Calculated properties

SrPd$_{6}$HgBi$_{4}$(001) surface in P$\bar{1}$ was studied in r2SCAN, where its work function equals 4.20 eV.
The (111) surface of Zr2NiCu in P21/m (no spin) was studied in r2SCAN, where its work function equals 3.84 eV.
NaSn$_{2}$Se$_{3}$(101) surface in Immm was studied in r2SCAN+rVV10, where its work function equals 4.75 eV.
La$_{2}$Ir$_{3}$Ge$_{5}$(021) surface in Ibam was studied in r2SCAN, where its work function equals 3.98 eV.
Nb$_{5}$Ga$_{2}$Sb(100) surface in I4/mcm was studied in r2SCAN, where its work function equals 3.94 eV.
LiSiB(110) surface in F$\bar{4}$3m was studied in r2SCAN+rVV10, where its work function equals 3.63 eV.
Ti$_{3}$Pb(0001) surface in P6$_{3}$/mmc was studied in r2SCAN, where its work function equals 4.10 eV.
LiSi(110) surface in I4$_{1}$/a was studied in r2SCAN, where its work function equals 3.66 eV.
Ti$_{2}$GeSi(100) surface in P2$_{1}$/m was studied in r2SCAN, where its work function equals 3.93 eV.
Within r2SCAN, Fe$_{3}$Ni$_{6}$Ga(100) surface in P2$_{1}$/m is found to have a work function of 4.33 eV.
The (10-12) surface of Hf3ZrN4 in P63/mmc was studied in PBEsol, where its work function equals 2.95 eV.
Within r2SCAN, Y$_{2}$CuGeBi(11$\bar{2}$8) surface in P6$_{3}$/mmc is found to have a work function of 3.90 eV.